Computed values

compound	case	functional	remark	net s spin on the atom (in its PAW sphere) [electrons]	net p spin on the atom (in its PAW sphere) [electrons]	net d spin on the atom (in its PAW sphere) [electrons]
low-density a-InGaZnO4 model with ρ = 5.53 g·cm⁻³	In atom (neighbours O at 2.05, 2.30, 2.33 and 2.35 Å; nearest metal In at 3.22 Å; 2.09 Å from the defect) with the most spin in its sphere at an O vacancy (charge +1; the missing O was bonded to 3 In; nearest metals In at 2.1 Å, In at 2.3 Å, In at 2.4 Å, Ga at 3.6 Å and Zn at 3.7 Å)	HSE06 on r2SCAN geometries	a learned potential made the glass; this form is never the stable one in HSE06	0.189	0.057	-0.001